Within DFT (r2SCAN), Zn3In2O6 (space group R3m) (+3% biaxial strain in the (0001) plane) is found to have an E_strained − E_unstrained of 19.35 meV atom⁻¹ and an average in-plane normal stress (+ tensile, − compressive) of 7.627 GPa. tetragonal In2NAs (space group P-4m2) (biaxially strained by -2.4% in the (001) plane, cell otherwise fixed) was studied in PET-OMAD-S (machine-learned potential), where its E_strained − E_unstrained equals 14.52 meV atom⁻¹ and its average in-plane normal stress (+ tensile, − compressive) equals -4.696 GPa. Within PET-MAD-S 1.6 (machine-learned potential), orthorhombic Mo2RhCo (space group Pmmm) (+3.6% uniaxial deformation along [001], cell otherwise fixed) is found to have an E_strained − E_unstrained of 22.16 meV atom⁻¹ and a σ (uniaxial, tension positive) of 14.05 GPa. Within PET-OMat-S (machine-learned potential), MgSO4 (space group I-4) (+0.5% uniaxial strain along [001]) is found to have an E_strained − E_unstrained of 0.025 meV atom⁻¹ and a σ (uniaxial, tension positive) of 0.075 GPa. orthorhombic MgCu2SiSe4 (space group Pmn2_1) (+2.4% uniaxial deformation along [010], cell otherwise fixed) was studied in MACE-MPA-0 (machine-learned potential), where its E_strained − E_unstrained equals 3.275 meV atom⁻¹ and its σ (uniaxial, tension positive) equals 1.902 GPa. Within SevenNet-l3i5+D3(BJ) (machine-learned potential), Cd3Hg2S5 (space group R3m) (-1% uniaxial strain along [0001]) is found to have an E_strained − E_unstrained of 0.411 meV atom⁻¹ and a σ (uniaxial, tension positive) of -0.501 GPa. ZnAlBO4 (space group I-4) (-0.8% biaxial strain in the (001) plane) was studied in DFT-PBEsol, where its E_strained − E_unstrained equals 0.731 meV atom⁻¹ and its average in-plane normal stress (+ tensile, − compressive) equals -1.444 GPa. triclinic MgGa2Se3Te (space group P1) (+1.5% uniaxial deformation along [010], cell otherwise fixed) was studied in SevenNet-0+D3(BJ) (machine-learned potential), where its E_strained − E_unstrained equals 0.946 meV atom⁻¹ and its σ (uniaxial, tension positive) equals 0.762 GPa. orthorhombic K2NaLiSSe (space group Pmm2) ((100) in-plane biaxial strain of -0.5%) was studied in DFT-PBEsol, where its E_strained − E_unstrained equals 0.205 meV atom⁻¹ and its average in-plane normal stress (+ tensile, − compressive) equals -0.267 GPa. wurtzite cadmium sulfide (space group P6_3mc) (+0.5% [1-100] uniaxial strain) was studied in DFT (r2SCAN), where its E_strained − E_unstrained equals 0.062 meV atom⁻¹ and its σ (uniaxial, tension positive) equals 0.244 GPa. Within DFT (r2SCAN), tetragonal Ge2Si (space group I-4m2) (sheared by +1.5% between the [001] and [110] axes) is found to have an E_strained − E_unstrained of 1.112 meV atom⁻¹ and a shear stress of 1.103 GPa. Within MACE-MPA-0+D3(BJ) (machine-learned potential), orthorhombic Ga3AlAs2Sb2 (space group Pmm2) ((100) in-plane biaxial strain of +1.6%) is found to have an E_strained − E_unstrained of 4.760 meV atom⁻¹ and an average in-plane normal stress (+ tensile, − compressive) of 1.825 GPa. Within SevenNet-0+D3(BJ) (machine-learned potential), B5P3Sb2 (space group R3m) (+3% biaxial strain in the (0001) plane, other dimensions held) is found to have an E_strained − E_unstrained of 23.86 meV atom⁻¹ and an average in-plane normal stress (+ tensile, − compressive) of 8.727 GPa. Within DFT (r2SCAN), AgAlSnS4 (space group I-4) (+0.8% biaxial strain in the (001) plane) is found to have an E_strained − E_unstrained of 0.286 meV atom⁻¹ and an average in-plane normal stress (+ tensile, − compressive) of 0.236 GPa. tetragonal Sc8Zr2ZnHg (space group I4/mmm) (+2% [110] uniaxial strain) was studied in PET-OMAD-S (machine-learned potential), where its E_strained − E_unstrained equals 1.800 meV atom⁻¹ and its σ (uniaxial, tension positive) equals 1.189 GPa. Within DFT-PBEsol, trigonal SrZnCdF6 (space group P312) (biaxially strained by +2% in the (0001) plane, cell otherwise fixed) is found to have an E_strained − E_unstrained of 6.111 meV atom⁻¹ and an average in-plane normal stress (+ tensile, − compressive) of 3.078 GPa. Within DFT-PBEsol, In2Al4P3Sb3 (space group P3m1) (-1% biaxial strain in the (11-20) plane) is found to have an E_strained − E_unstrained of 1.943 meV atom⁻¹ and an average in-plane normal stress (+ tensile, − compressive) of -1.191 GPa. trigonal Cs2CoS2F (space group P-3m1) (+2.25% uniaxial deformation along [0001], cell otherwise fixed) was studied in SOGGA11, where its E_strained − E_unstrained equals 1.724 meV atom⁻¹ and its σ (uniaxial, tension positive) equals 1.228 GPa. tetragonal niobium arsenide (space group I4_1md) ((100) in-plane biaxial strain of -1.2%) was studied in DFT (r2SCAN), where its E_strained − E_unstrained equals 4.254 meV atom⁻¹ and its average in-plane normal stress (+ tensile, − compressive) equals -3.296 GPa. Within DFT-PBEsol, Sc3AlN4 (space group Pm-3m) (+4.5% biaxial strain in the (001) plane) is found to have an E_strained − E_unstrained of 52.18 meV atom⁻¹ and an average in-plane normal stress (+ tensile, − compressive) of 16.00 GPa. Within DFT-PBEsol, rhombohedral magnesium cyanamide (space group R-3m) (sheared by +2.25% between the [11-20] and [1-100] axes) is found to have an E_strained − E_unstrained of 0.876 meV atom⁻¹ and a shear stress of 1.149 GPa. rock-salt magnesium oxide (+1.5% uniaxial deformation along [111], cell otherwise fixed) was studied in PET-OMat-S (machine-learned potential), where its E_strained − E_unstrained equals 2.300 meV atom⁻¹ and its σ (uniaxial, tension positive) equals 5.025 GPa. tetragonal silicon disulfide ((100) in-plane biaxial strain of -0.8%) was studied in SG4, where its E_strained − E_unstrained equals 0.719 meV atom⁻¹ and its average in-plane normal stress (+ tensile, − compressive) equals -0.583 GPa. rhombohedral GaAlSb2 (space group R3m) ((0001) in-plane biaxial strain of +1.2%) was studied in PET-MAD-S 1.6 (machine-learned potential), where its E_strained − E_unstrained equals 2.830 meV atom⁻¹ and its average in-plane normal stress (+ tensile, − compressive) equals 1.266 GPa. monoclinic BiSbAlS4Br (space group Cm) ((001) in-plane biaxial strain of -2.4%) was studied in DFT (LDA), where its E_strained − E_unstrained equals 7.930 meV atom⁻¹ and its average in-plane normal stress (+ tensile, − compressive) equals -2.336 GPa. cubic carbon (space group Fd-3m) ((110) in-plane biaxial strain of +1.2%) was studied in AIREBO (force field), where its E_strained − E_unstrained equals 6.646 meV atom⁻¹ and its average in-plane normal stress (+ tensile, − compressive) equals 15.26 GPa. CaSnO3 (space group Cmcm) (+1% uniaxial strain along [100]) was studied in rigid-ion Morse (force field), where its E_strained − E_unstrained equals 1.149 meV atom⁻¹ and its σ (uniaxial, tension positive) equals 3.019 GPa. TiSi3C4 (space group Pmm2) (+1% biaxial strain in the (001) plane) was studied in r2SCAN+D3(BJ)-ATM, where its E_strained − E_unstrained equals 2.378 meV atom⁻¹ and its average in-plane normal stress (+ tensile, − compressive) equals 3.449 GPa. Within PET-OMAD-S+D3(BJ) (machine-learned potential), monoclinic TeSe2 (space group C2) ((010) in-plane biaxial strain of -1.5%) (remark: doubtful: it relaxed to a cell whose proportions differ from the given one's by over 8%) is found to have an E_strained − E_unstrained of -10.60 meV atom⁻¹ and an average in-plane normal stress (+ tensile, − compressive) of -0.709 GPa. Within optPBE-vdW, O1-nickel dioxide (+1.5% uniaxial deformation along [1-100], cell otherwise fixed) is found to have an E_strained − E_unstrained of 2.051 meV atom⁻¹ and a σ (uniaxial, tension positive) of 4.695 GPa. Within GFN1-xTB (tight binding), orthorhombic cobalt monosilicide (space group Pnma) ((001) in-plane biaxial strain of +1.2%) (remark: doubtful: it relaxed to a cell whose proportions differ from the given one's by over 8%) is found to have an E_strained − E_unstrained of 2.064 meV atom⁻¹ and an average in-plane normal stress (+ tensile, − compressive) of 1.948 GPa. monoclinic SrBi2O4 (space group C2/m) (+1% [001] uniaxial strain) was studied in rVV10, where its E_strained − E_unstrained equals 0.163 meV atom⁻¹ and its σ (uniaxial, tension positive) equals 0.279 GPa.